MnO2 [I4/m] by HSE06 (remark: not the ground state) → net magnetic moment 1.00 μB per atom
tetragonal Zr<sub>2</sub>AuGe<sub>2</sub> [P4/mbm], Ti<sub>Zr</sub>, 1/12 substitution by optB88-vdW → density of states within about 0.4 eV of the Fermi level 0.450 states/eV per atom
hexagonal Rb<sub>2</sub>NaP [P6<sub>3</sub>/mmc] by PET-OMAD-S (machine-learned potential) → shear modulus (Hill average) 8.86 GPa, Young's modulus (Hill average) 22.26 GPa, elastic constant C11 31.63 GPa, elastic constant C12 12.51 GPa, elastic constant C13 9.85 GPa, elastic constant C33 17.16 GPa
cubic NbCo<sub>4</sub>Al [F-43m], Cd<sub>Al</sub>, 1/4 substitution by MS0 (remark: doubtful: it includes the strain energy of another functional's geometry) → substitution energy 1.37 eV